1. HfO2 (space group Pca2_1), Sr_Hf-Ta_Hf pair, charge state -2, total spin 1/2, approximate point group C1: r²SCAN on HSE06 geometries (remark: the electron may be partly the host's own) summed spin population Σρ(Hf) 0.08 electrons, summed spin population Σρ(O) 0.23 electrons, summed spin population Σρ(Sr) 0.00 electrons, summed spin population Σρ(Ta) 0.68 electrons